Calculated properties

Crystal	Case	Method	Remark	Result
hydroxylated α-cristobalite SiO2(101) (single silanols, 4.9 OH/nm²)	band of the Si-O stretch of OH bonded to Si (mixed with the bend of OH bonded to Si; motion of the slab's own bonds; the lower in wavenumber of 2 such; 3 modes per cell) at the reacting site before the step O-H* + Hf(MeCp)2Me(OMe) → O-Hf(MeCp)2Me* + MeOH, slab model with a cell area of 1.6 nm²	rev-vdW-DF2	-	average length of the stretching bonds 1.645 Å
clean Co(0001) surface	band of the Mo-Cl stretch of Cl bonded to Mo (one mode per cell) at the reacting site after the step MoO2Cl2 → MoOCl2* + O*, slab model with a cell area of 0.8 nm²	DFT (PBEsol)	the product may have lower forms	average length of the stretching bonds 2.262 Å
amorphous InGaZnO4 with 6.9 OH per nm²	band of the Ga-F stretch of F bonded to Ga and W (mixed with the W-O stretch of OH bonded to Ga and W; one mode per cell) at the reacting site before the step O-WF5* + H2O → O-WF4(OH)* + HF (earlier: WF6 binds at O-H and loses F as HF), 1.2 nm² cell	rev-vdW-DF2	one small patch, and a learned potential made the glass	average length of the stretching bonds 1.968 Å
H-saturated Si(100)-2×1 (two H per dimer, one on each Si)	band of the N-C stretch of CH2 bonded to C and N (mixed with the C-C stretch of CH3 bonded to C; the lower in wavenumber of 2 such; one mode per cell) at the reacting site after the step Si-H* + Hf(NEtMe)4 → Si-Hf(NEtMe)3* + HNEtMe, slab model with a cell area of 1.2 nm²	rev-vdW-DF2	the product may have lower forms	average length of the stretching bonds 1.461 Å
TiN(111) with 1 ML O in the next-layer N positions and H on one third of the O	band of the Mo-Cl stretch of Cl bonded to Mo (mixed with the motion of the slab's own bonds; one mode per cell) at the reacting site after the step O-H* + MoO2Cl2 → O-MoO2Cl* + HCl, slab model with a cell area of 0.9 nm²	rev-vdW-DF2	an idealized termination; the product may have lower forms	average length of the stretching bonds 2.254 Å
β-Si3N4(0001) with 6.0 OH and 6.0 NH per nm²	band of the N-H stretch of hydrogen-bonded NH bonded to two Si (2 modes per cell) at the reacting site before the step O-H* + HfCl4 → O-HfCl3* + HCl, 1.5 nm² cell	HSE06-D3(BJ)	-	average length of the stretching bonds 1.018 Å
clean Ru(0001) surface	band of the Si-H stretch of SiH bonded to three Ru (one mode per cell) at the reacting site before the step SiH2* → SiH* + H* (earlier: SiH4 dissociates at its bond to H, then the fragment gives H to the face), slab model with a cell area of 1.0 nm²	r2SCAN+rVV10	one H had left the Si atom beforehand, which the equation doesn't show	average length of the stretching bonds 1.491 Å; Cartesian interatomic force constant along the bond 16.4 eV/Å²
clean Al(111) surface	band of the Al-C stretch of C bonded to Al and O (one mode per cell) at the reacting site after the step Mo(CO)6 → Mo(CO)5* + CO*, slab model with a cell area of 1.1 nm²	r2SCAN+rVV10	the product may have lower forms	average length of the stretching bonds 2.014 Å; Cartesian interatomic force constant along the bond 4.7 eV/Å²
Ge(100)-(2×1), with one SH and one H on each dimer, and every SH on the same side of the row	band of the S-H stretch of SH bonded to Ge (mixed with the S-H stretch of weakly hydrogen-bonded SH bonded to Ge; 2 modes per cell) at the reacting site before the step S-H* + Hf(NMe2)4 → S-Hf(NMe2)3* + HNMe2, 1.3 nm² cell	rev-vdW-DF2	-	average length of the stretching bonds 1.361 Å
bare α-Al2O3(0001)	band of the Si-O stretch of O bonded to three Al and Si (mixed with the symmetric Al-O stretch of O bonded to three Al and Si; one mode per cell) at the reacting site after the step SiMe3Cl → SiMe3* + Cl*, 1.4 nm² cell	rev-vdW-DF2	other bonds also changed, which the equation doesn't show; the product may have lower forms	average length of the stretching bonds 1.745 Å
hydroxyl-terminated monoclinic HfO2(-111) with 2.3 terminal and 2.3 bridged OH per nm²	band of the symmetric W-F stretch of F bonded to W (one mode per cell) at the reacting site after the step O-H* + WF6 → O-WF5* + HF, slab model with a cell area of 1.3 nm²	rev-vdW-DF2	other bonds also changed, which the equation doesn't show; the product may have lower forms	average length of the stretching bonds 1.861 Å
Si0.5Ge0.5(100), with OH on each dimer's Si and H on its Ge, on alternate sides of the row	band of the O-H stretch of OH bonded to Si (3 modes per cell) at the reacting site before the step O-H* + HfCl4 → O-HfCl3* + HCl, slab model with a cell area of 1.2 nm²	rev-vdW-DF2	one random arrangement of the alloy	average length of the stretching bonds 0.973 Å
clean Si0.75Ge0.25(001)-2×1	band of the antisymmetric As-H stretch of AsH2 bonded to Si (one mode per cell) at the reacting site after the step AsH3(g) → AsH2* + H* (at the two atoms of one dimer (bare Si and bare Si)), slab model with a cell area of 2.4 nm²	rev-vdW-DF2	the product may have lower forms	average length of the stretching bonds 1.541 Å
clean Mo(110) surface	band of the Ga-C stretch of CH3 bonded to Ga and Mo (one mode per cell) at the reacting site after the step GaMe3 → GaMe2* + Me*, slab model with a cell area of 1.1 nm²	r2SCAN+rVV10	the product may have lower forms	average length of the stretching bonds 2.050 Å; Cartesian interatomic force constant along the bond 6.6 eV/Å²
fluorinated hexagonal La2O3(0001), with 15.0 F per nm²	band of the antisymmetric La-F stretch of F bonded to three La (mixed with the antisymmetric La-F stretch of F bonded to four La; La-F stretch of F bonded to three La; 4 modes per cell), slab model with a cell area of 1.2 nm²	r2SCAN+rVV10	one of several forms of this termination	average length of the stretching bonds 2.419 Å; Cartesian interatomic force constant along the bond 3.3 eV/Å²